Calculated properties

We ran MACE-MPA-0+D3(BJ) (machine-learned potential) on HfSnO4 (#141) and found that its volume per atom is 13.2 Å³ per atom.

We ran revPBE on the (010) surface of BaAu2PbO4 (C2/m) (5.7 Å film) and found that its density of states N(E) averaged over approximately EF ± 0.2 eV is 0.612 states/eV per atom.

When the (1 0 0) ordered Sn0.5Ge0.5O2 surface (#65) (film thickness 6.5 Å) is calculated with GGA-PBE, the avg. NN distance rNN is 1.911 Å, the geometric slab thickness excluding atomic radii is 6.344 Å and the minimum distance between any two atoms is 1.807 Å.

When zircon-type scandium arsenate is calculated with MACE-MPA-0 (machine-learned potential), the stiffness matrix element C44 is 68.36 GPa, the Poisson's ratio (Voigt–Reuss–Hill average) is 0.301, the aggregate compressional wave velocity VP is 7.334 km s⁻¹, the aggregate shear-wave velocity VS is 3.912 km s⁻¹ and the Debye temperature (elastic) is 566.5 K.

When ordered Hf0.5Zr0.5Si (#11) is calculated with SevenNet-0 (machine-learned potential), the volume per atom is 17.5 Å³ per atom.

When a sheet of NbWO4 (Cm) (1 layer) is calculated with PBE+D3(BJ), the workfunction is 7.18 eV.

We ran PBE0@PBE on a two-dimensional crystal of MoSSe (#164) (3-layer slab) and found that its computed smallest valence-to-conduction band gap at the same k-point is 2.760 eV.

When the (0 1 0) Fe3Co surface (#65) (film thickness 6.0 Å) is calculated with GGA-PBE, the workfunction is 4.83 eV.

When a neutral Si vacancy (next to 3 C) in Si4C3Ge (Amm2) (32-atom cell, from the pure elements) is calculated with GGA-PBE, the formation energy E_f is -0.54 eV.

We ran LDA on a neutral W-on-Te antisite defect (next to 3 W) in NbWTe4 (#187) (periodic cell with 24 atoms) and found that its density of states N(E) averaged over approximately EF ± 0.4 eV is 0.601 states/eV per atom.

When In3Al2As2Sb3 (Imm2) is calculated with PET-OMat-S (machine-learned potential), the compression modulus is 46 GPa.

We ran GGA-PBEsol on ordered Hf0.5Ti0.5N (#59) and found that its density of states N(E) averaged over approximately EF ± 0.2 eV is 0.357 states/eV per atom.

When the (11-20) Ti2CN surface (#166) (film thickness 7.5 Å) is calculated with LDA, the γ_surf is 3.69 J m-2.

We ran GGA-PBEsol on ZrO2 (P42/nmc) (remark: doubtful) and found that its directionally averaged hole effective mass (harmonic mean) is 1.477 m0.

When a neutral Cu vacancy defect in IrCu4Al5 (#83) (periodic cell with 30 atoms) is calculated with GGA-PBEsol, the average nearest-neighbor outward relaxation at the defect site is -0.083 Å and the maximum host-atom displacement Δr_max is 0.106 Å.

We ran GGA-PBE on ScBS2O (#9) and found that its compression modulus is 84 GPa.